We ran HISS on V_O+S near the SiO2/4H-SiC polar-face interfaces (0.9 Å into the amorphous SiO2 from interface 1, the Si face, (0001), of 4H-SiC against SiO2) (remark: one site in one model; one charge is only metastable; the same calculation in HSE06 missed its lab check) and found that its E(+1/0) − EV in terms of the 4H-SiC valence band edge is -0.12 eV.